First-principles data

## Ba2ZrTiO6 (P4mm)
r2SCAN results
volumetric mass density: 6.07 g/cc
energy relative to competing phases: 0 meV per atom
E_coh: 6.65 eV per atom

## α-GaGeTe
r2SCAN+rVV10 results
average volume per atom: 27.7 Å³/atom

## ScMg4Rh6P6 (Im-3m, No. 229)
a learned potential, Reuss's bound at 300 K, on a structure that the potential relaxed and DFT didn't results
Reuss-averaged bulk modulus BR at 300 K (ML potential): 146.5 GPa

## SrRu2Sb2 (I4/mmm)
r2SCAN results
average interband ε2 from 800 to 2500 nm: 16.0
⟨σ_abs⟩/V over the 700–1350 nm band for a small sphere in H₂O: 6.6 μm² per μm³
⟨σ_abs⟩/V over the 400–700 nm band for a small sphere in H₂O: 17.7 μm² per μm³